Crystal & Symmetry & System & Method & Remark & Result \\
\hline
GaP & F-43m, #216 & Mn replacing Ga at the coherent twin interface with (111) twin plane, rotational twin, -1 charge state, energy zero at its bulk site on the lower-energy side of the polar interface & r²SCAN (VASP) & not checked against measurements; uncertain by about 0.005 eV from the potential step across the fault & site energy at 1.2 Å from the fault center toward the anion face (hexagonal stacking) -0.019 eV; site energy at 2.0 Å from the fault center toward the cation face (cubic stacking) 0.002 eV; E_site (cubic stacking, 4.3 Å from the fault midplane toward the anion face) 0.003 eV; site energy at 5.1 Å from the fault center toward the cation face (cubic stacking) 0.003 eV; E_site (cubic stacking, 7.5 Å from the fault midplane toward the anion face) 0.003 eV \\
Au & Fm-3m, #225 & V_Au at the (111) CTB (coherent twin boundary), with respect to the same site in the bulk & RPBE on rescaled r²SCAN geometries (VASP) & not checked against measurements & segregation energy in a hexagonally stacked layer 0.0 Å from the fault centre 0.029 eV; E_seg (cubic stacking, 2.4 Å from the fault midplane) 0.014 eV \\
Al & Fm-3m, #225 & solute element Cu at the (111)-oriented free surface, unreconstructed stepped (332) slab, type-B close-packed step edge with a triangular microfacet, terraces 13.1 Å across, 8.5 Å of step per Cu impurity, with Cu on an outermost-layer Al site at the centre of the terrace taken as zero & DFT (PBEsol) & not checked against measurements & site energy E_site of an impurity substituting for a host Al atom in the step-edge row -0.17 eV; site energy of the solute embedded in the lower terrace in place of a top-layer aluminum atom at the step foot 0.08 eV; site energy as a step-attached adatom (extra Al atom referenced to the bulk) 0.08 eV; relative energy of the adatom-on-terrace configuration (additional Al atom taken at the bulk energy per atom) 1.02 eV \\
Si & Fd-3m, #227 & N substituting for Si at an extrinsic stacking fault (ESF) on (111), q = 0, incl. its charge carrier as under heavy doping, this site minus the bulk site & r²SCAN (VASP) & not checked against measurements & E_seg (cubic stacking, 1.2 Å from the fault midplane) -0.048 eV; segregation energy in a hexagonally stacked layer 2.0 Å from the fault centre 0.015 eV; segregation energy in a hexagonally stacked layer 4.3 Å from the fault centre 0.022 eV; E_seg (cubic stacking, 5.1 Å from the fault midplane) -0.061 eV; E_seg (cubic stacking, 13.8 Å from the fault midplane) 0.000 eV \\
Rh & Fm-3m & solute Mn on the (111) surface, unreconstructed, with the B step (close-packed, with a triangular microfacet), on the vicinal (332) surface with terraces 12.3 Å wide, one Mn per 8.0 Å of step, relative to Mn in place of a top-layer Rh atom in the terrace's middle & RPBE on rescaled PBEsol geometries & not checked against measurements & site energy E_site of an impurity substituting for a host Rh atom in the step-edge row -0.14 eV; site energy of the solute embedded in the lower terrace in place of a top-layer rhodium atom at the step foot 0.08 eV; site energy as a step-attached adatom (extra Rh atom referenced to the bulk) 0.18 eV; relative energy of the adatom-on-terrace configuration (additional Rh atom taken at the bulk energy per atom) 0.81 eV \\
BAs & F-43m, #216 & lithium interstitial at a coherent twin boundary (CTB) lying on (111), rotational twin, net charge +1, vs. its bulk ground-state site on whichever side of the polar twin plane is lower in energy & HSE06 on r²SCAN geometries (VASP) & not checked against measurements; uncertain by about 0.005 eV from the potential step across the fault & site energy at 2.4 Å from the fault center toward the cation face, next to 4 B 0.019 eV; relative defect energy ΔE at a site neighbouring 4 B, 3.1 Å from the fault mid-plane on the anion-face side -0.002 eV \\
Cu & Fm-3m & solute Bi on the (111) surface, unreconstructed, with the B step (close-packed, with a triangular microfacet), on the vicinal (332) surface with terraces 11.7 Å wide, one Bi per 7.6 Å of step, relative to Bi in place of a top-layer Cu atom in the terrace's middle & r²SCAN+rVV10 on rescaled PBEsol geometries & not checked against measurements; sensitive to the k-mesh & site energy E_site of an impurity substituting for a host Cu atom in the step-edge row -0.50 eV; site energy of the solute embedded in the lower terrace in place of a top-layer copper atom at the step foot 1.65 eV; site energy as a step-attached adatom (extra Cu atom referenced to the bulk) -0.30 eV; relative energy of the adatom-on-terrace configuration (additional Cu atom taken at the bulk energy per atom) 0.33 eV \\
GaAs & F-43m & interstitial Li at the coherent twin boundary on (111), a rotation twin, charge +1, relative to its lowest site in the bulk on the polar fault's lower-energy side & r²SCAN (VASP) & not checked against measurements; uncertain by about 0.005 eV from the potential step across the fault & site energy at 3.7 Å from the fault center toward the cation face, next to 4 As -0.009 eV; defect site energy at a distance of 6.2 Å from the central plane of the fault in the cation-face direction (coordination: 4 Ga, 6 As) 0.139 eV; E_site (7.0 Å from the fault midplane toward the anion face, neighbors: 4 Ga + 6 As) 0.140 eV \\